Computed values

r2SCAN + defect scattering theory gives interstitial C next to a vacancy of Al in Al3Zr (space group Pm-3m) (remark: not checked against measurements) a dρ_0/dc (c → 0) of 13.1 μΩ cm per at.%.
HSE06 hybrid DFT gives an O vacancy with one H 2.9 Å away (charge 0; as H on metal; the missing O was bonded to 3 In; the metals nearest to the vacant site are In at 2.1 Å, In at 2.5 Å, In at 2.6 Å, Ga at 2.7 Å and Ga at 3.1 Å) in amorphous oxide with a metal composition of In:Ga:Zn = 2:1:3 (remark: not checked against measurements; a learned potential made the glass; the structure isn't a minimum in HSE06; it may ionize in a larger cell) a ΔE vs. the mean of the q+1 and q−1 charge states (state q never stable if ΔE > 0) of 0.47 eV.
harmonic transition-state theory on rev-vdW-DF2 predicts that the reaction Al(CH3)3* → Al(CH3)2* + CH3* on Mo(321) precovered with 7.2 Cl per nm² (1.11 nm² cell) (remark: this method missed its lab check on clean surfaces' barriers; the layer rearranges into a higher form than its reference, and a lower one may exist; may be too fast, as any rise to the separated fragments isn't counted) has a decadic logarithm of the reactive sticking coefficient at 300 °C in the absence of blocking by the layer of -2.4.
r2SCAN+rVV10 gives the reaction O-H* + O-SiH3* → (O)2SiH2* + H2 (later ligand exchange; following O-H* + SiH3(NiPr2) → O-SiH3* + HNiPr2; the grafted Si is bonded to two O of the surface) on hydroxylated m-HfO₂(1̄11) surface with 2.3 nm⁻² terminal and 2.3 nm⁻² bridging OH (1.31 nm² cell) (remark: the saddle covers only a later part of the step) a zero-point energy correction to the activation energy of -0.10 eV.
r2SCAN+rVV10//rev-vdW-DF2 gives the MeCpH-forming step cyclo[C(CH₃)CH₂CH₂CHCH]* → MeCpH* + H* on Ir (100) (MeCpH: 1-methylcyclopentadiene) (remark: the same calculation in rev-vdW-DF2 missed its lab check) a barrier height from the adsorbed reactant to the transition state of 0.06 eV.
HSE06 hybrid DFT gives Sn_Ga near the interface of an a-SiO₂ layer on a-InGaZnO₄ (model #2) (3.5 Å into the amorphous InGaZnO4 from interface 1, at a site bonded to 4 O) (remark: one site in one model; shallow levels aren't counted) a lowest-formation-energy charge state across the whole amorphous InGaZnO₄ band gap of 1 e.
HSE06 ΔSCF on r2SCAN+rVV10 geometries gives a Ti atom (in C4H11O3Ti; bonded to 3 O, and to 2 O of the surface) of the adsorbed product of the step O-Ti(OEt)3* + H2O → O-Ti(OH)(OEt)2* + EtOH (earlier: Ti(OEt)4 monomer binds at O-H and loses OEt as EtOH) on hydroxylated anatase TiO₂(001) surface (4.7 terminal OH/nm²) (coverage 0.78 per nm²) (remark: its lab check passed, but had no case like this; the real surface's full reconstruction is left out; the product may have lower forms; less sure for a transition metal in a compound) a XPS chemical shift of Ti 2p3/2 from the substrate component of -0.81 eV.
r2SCAN+rVV10 predicts that one Sr atom on suspended single-layer 1H-MoTe₂ with two vertically aligned Te vacancies, one per face (remark: not checked against measurements; leaving the opening costs more) has a permeation barrier across the sheet, referenced to the landing site of 1.27 eV and an Eb for penetration through the sheet, from the most stable site of 1.86 eV.
HSE06 on r2SCAN geometries predicts that an O atom (bonded to 1 In, 1 Ga and 2 Zn; 2.50 Å from the defect) at interstitial H (charge -1; as H on metal; nearest metals Ga at 1.7 Å, Zn at 2.2 Å, In at 2.2 Å, Zn at 2.8 Å and In at 3.1 Å) in amorphous oxide with a metal composition of In:Ga:Zn = 1:1:2 (remark: such values missed their lab check; a learned potential made the glass; usually not the lowest form at this charge) has a ¹⁷O NMR quadrupolar coupling parameter C_Q of 2.28 MHz.
HSE06 hybrid DFT gives a Na_Mg-Ti_Mg pair in MgO (space group Fm3̄m) (charge 0, spin 1/2, about Cs symmetry, nucleus: Ti with 6 O at 1.98 to 2.12 Å, part of the defect and with the most spin) a spin density integrated over the atom's Voronoi cell of 0.889 electrons, a s-projected spin magnetization within the atom's PAW sphere of 0.006 electrons, a net p-electron spin within the atom's projector augmented-wave sphere of 0.007 electrons and a d-projected spin magnetization within the atom's PAW sphere of 0.862 electrons.
DD-r2SCAN gives C on O's site next to F on O's site in α-quartz SiO2 (space group P3221) (net spin 0 μB at charge +3 and 1 μB at charge +2) (remark: one charge is never the lowest (negative U); the pair isn't bound at some charges; an unsure charge correction; such values missed their lab check) a PL band width W(0 K) for electron capture by the +3 state of 0.79 eV.
LAK on r2SCAN geometries gives an O atom (bonded to 4 In; 1.79 Å from the defect) at an O vacancy (charge +2; the missing O was bonded to 3 In; nearest metals In at 2.1 Å, In at 2.1 Å, In at 2.7 Å, Zn at 3.0 Å and In at 3.8 Å) in a-InZnO (In:Zn = 5:1) (remark: such values missed their lab check; a learned potential made the glass) a ¹⁷O NMR quadrupolar coupling parameter C_Q of 3.67 MHz.
r2SCAN with half a core hole gives an O atom (neighbours Ga at 1.88 Å (which has 4 O), Zn at 2.07 Å (4 O), In at 2.10 Å (4 O), Zn at 2.49 Å (5 O); 2.48 Å from the defect) at an O vacancy (charge +2; the missing O was bonded to 1 In, 1 Ga and 2 Zn; nearest metals In at 2.2 Å, Zn at 2.3 Å, Ga at 2.5 Å, Zn at 2.6 Å and In at 3.6 Å) in amorphous oxide with a metal composition of In:Ga:Zn = 3:2:1 (1 eV broadening, energy scale calibrated to ZnO's measured peak) (remark: such values missed their lab check; a learned potential made the glass; includes a lasting rearrangement of the glass) an O K-edge XANES onset energy at σ = 0.25 Mb of 531.83 eV, an O K-edge XAS intensity-weighted average energy (IWAE, 528–548 eV) of 538.29 eV, a photon energy of the 1st of 2 absorption maxima at the oxygen K edge of 534.1 eV and a hν at the 2nd of 2 O K-edge absorption maxima of 537.4 eV.
r2SCAN meta-GGA predicts that an O atom (bonded to 3 Ga; 2.67 Å from the defect) at interstitial H (charge -1; as a hydroxyl; nearest metals Zn at 2.4 Å, Ga at 2.4 Å, Ga at 2.4 Å, Ga at 2.5 Å and Ga at 2.7 Å) in amorphous oxide with a metal composition of In:Ga:Zn = 1:4:1 (remark: not checked against measurements; a learned potential made the glass; metals trap two of the electrons, and in HSE06 such forms are almost never as stable as charge +1; includes a lasting rearrangement of the glass; without the cell's charged background, about 0.2 eV higher per unit of positive charge; with the core hole its sign may differ) has an initial-state O 1s binding energy relative to the average for oxygen in the defect-free film of 0.02 eV and an initial-state O 1s core-level shift (CLS) from the same atom's binding energy in the pristine structure of -0.42 eV.
r2SCAN ΔSCF on r2SCAN+rVV10 geometries predicts that a C atom (bonded to 2 H, N and C; C-N 1.49 Å, C-C 1.52 Å) of intact adsorbed SiH2(NEt2)2 on bare β-Si3N4(0001) (coverage 0.67 per nm²) (remark: not checked against measurements; the surface is metastable, as it has a lower form; partly dissociated, with a bond stretched by over 18%; at best metastable, as a reacted form is lower) has a C 1s CLS relative to the free SiH2(NEt2)2 molecule, C bound to 2 H, N and C of -0.37 eV, an initial-state part of the C 1s shift (relative to C bonded to 2 H, N and C in gaseous SiH2(NEt2)2) of 0.80 eV and a final-state (screening) part of the C 1s shift (relative to C bonded to 2 H, N and C in gaseous SiH2(NEt2)2) of -1.17 eV.
HSE06 on r2SCAN geometries gives an O atom (bonded to 1 In, 1 Ga and 2 Zn; to 2 In, 1 Ga and 2 Zn without the defect; 2.73 Å from the defect) at interstitial H (charge -1; as H on metal; nearest metals Zn at 1.7 Å, In at 1.8 Å, Zn at 2.8 Å, Ga at 3.1 Å and In at 3.2 Å) in amorphous oxide with a metal composition of In:Ga:Zn = 3:1:1 (remark: such values missed their lab check; a learned potential made the glass; usually not the lowest form at this charge) a ¹⁷O NMR quadrupolar coupling parameter C_Q of 3.20 MHz.